Simulation summary

crystal & symmetry & functional & result \\
\hline
AgIrSbO$_6$ & P-31c & DFT-r2SCAN & shear modulus 29.8 GPa; Young's modulus 80.4 GPa; Poisson ratio 0.35; density 7.54 g/cm³; hydrostatic bulk modulus 66.8 GPa; universal anisotropy index 4.0 \\
Ba$_2$Ga$_2$Ge & C2/m & DFT-r2SCAN & permittivity at 633 nm (ε1) 5.2; permittivity at 633 nm (ε2) 15 \\
La$_2$SiAs & Cmcm & r2SCAN+rVV10 & elastic constant (C44) 22.6 GPa; elastic constant (C55) 78.1 GPa; elastic constant (C66) 32.3 GPa \\
CdZnO$_2$ & Pmn2$_1$ & DFT-r2SCAN & bulk over shear modulus 4.74; longitudinal sound speed 5.00 km/s; transverse sound speed 2.03 km/s; mean sound speed 2.30 km/s; Debye temperature 285 K; minimum lattice thermal conductivity 0.88 W/(m K) \\
Y$_6$MnAs$_2$ & P-62m & r2SCAN+rVV10 & electrons per atom (filled shells, Y 4d) 2.1; band centre from the Fermi level (filled shells, Y 4d) -1.80 eV; electrons per atom (filled shells, Mn 3d) 5.5; band centre from the Fermi level (filled shells, Mn 3d) -3.06 eV; electrons per atom (filled shells, As 4s) 1.5; band centre from the Fermi level (filled shells, As 4s) -11.34 eV \\
Ti$_6$Fe$_7$Al$_{16}$ & Fm-3m & DFT-r2SCAN & log moment slope with log volume 1.87; hydrostatic bulk modulus 121 GPa \\
Re$_4$Si$_7$ & Cm & r2SCAN shifted to the HSE06 gap & refractive index at long wavelengths 4.17; electronic permittivity 17.4; refractive index at 589 nm 4.73; birefringence at long wavelengths 0.386; birefringence at 589 nm 1.437; onset of direct absorption at 1 per μm 0.99 eV \\
ZrTiW$_4$ & F-43m & DFT-r2SCAN & elastic constant (C11) 328 GPa; elastic constant (C12) 172 GPa; elastic constant (C44) 106 GPa \\
Yb$_2$NiIrO$_6$ & C2/m & r2SCAN+U & states at Fermi level with spin-orbit coupling 0.64 per eV per atom \\
KSc$_2$F$_7$ & Cmmm & DFT-r2SCAN & bulk over shear modulus 2.16; longitudinal sound speed 6.54 km/s; transverse sound speed 3.50 km/s; mean sound speed 3.91 km/s; Debye temperature 483 K; minimum lattice thermal conductivity 1.3 W/(m K) \\
Cu$_3$Co$_3$Te$_2$O$_{16}$ & P1 & r2SCAN+U & elastic constant (C44) 70.5 GPa; elastic constant (C55) 69.8 GPa; elastic constant (C66) 76.0 GPa; elastic constant (C14) -1.4 GPa; elastic constant (C15) 2.7 GPa; elastic constant (C16) 0.4 GPa \\
Sr$_2$CuAu$_6$Sn & C2/m & DFT-r2SCAN & unscreened plasma energy of free electrons 4.01 eV; least unscreened plasma energy over polarisations 2.83 eV; plasmonic quality −ε1/ε2 at 633 nm 0.64; sunlight absorbed by an opaque piece 34 %; daylight through a 10 nm film 32 %; width of hyperbolic range 0.00 eV \\
RhPtZn$_2$ & Fm-3m & DFT-r2SCAN & unscreened plasma energy of free electrons 6.03 eV; lowest plasmon 19.43 eV; plasmonic quality −ε1/ε2 at 633 nm 0.08; sunlight absorbed by an opaque piece 41 %; daylight through a 10 nm film 26 %; mean interband ε2 from 800 to 2500 nm 18 \\
Pt$_3$Sb & I4/mmm & DFT-r2SCAN & states at the Fermi level per eV per atom of its element (Pt 5d) 0.14; states at the Fermi level per eV per atom of its element (Sb 5s) 0.007; states at the Fermi level per eV per atom of its element (Sb 5p) 0.085 \\
CsNbO(SO$_4$)$_2$ & Pnma & DFT-r2SCAN & electron mass (along b) 0.60 m_e \\
MgNiAs & P4/nmm & DFT-r2SCAN & mean Bader basin volume (Mg) 6.0 Å³; mean Bader basin volume (Ni) 13.4 Å³; mean Bader basin volume (As) 26.8 Å³ \\
Mg$_2$ZrNb$_3$N$_6$ & C2/m & DFT-r2SCAN & width of hyperbolic range 0.46 eV; mean interband ε2 from 800 to 2500 nm 22 \\
LaPu$_2$N$_4$ & Cmc2$_1$ & DFT-r2SCAN & mean Bader basin volume (La) 18.8 Å³; mean Bader basin volume (Pu) 16.5 Å³; mean Bader basin volume (N) 14.0 Å³ \\
BaCu$_4$SbAs$_2$ & P4/mmm & DFT-r2SCAN & field gradient Vzz (Ba) -1.96 ×10²¹ V/m²; field gradient's asymmetry (Ba) 0.00; quadrupole coupling size (Ba) 11.2 MHz; highest NQR line (Ba) 5.59 MHz; field gradient Vzz (Cu) -3.34 ×10²¹ V/m²; field gradient's asymmetry (Cu) 0.25 \\
LaAlSi & I4$_1$md & DFT-r2SCAN & wavelength (dip in reflectance) 510 nm; reflectance (dip in reflectance) 42 % \\
rhombohedral perovskite cesium germanium chloride & - & DFT-HSE06 & computed least direct gap 2.43 eV; computed band gap with spin-orbit coupling 2.34 eV \\
KMnCmWO6 & P21 & r2SCAN+U & electrons per atom (filled shells, Cm 5f) 7.1; band centre from the valence band top (filled shells, Cm 5f) -1.52 eV; electrons per atom (filled shells, W 5d) 3.0; band centre from the valence band top (filled shells, W 5d) -5.35 eV; electrons per atom (filled shells, O 2p) 5.0; band centre from the valence band top (filled shells, O 2p) -3.45 eV \\
ScAg4In & F-43m & DFT-r2SCAN & bulk modulus 96 GPa \\
MnFe$_3$Pt$_{12}$ & P4/mmm & DFT-r2SCAN & volume 14.7 Å³/atom \\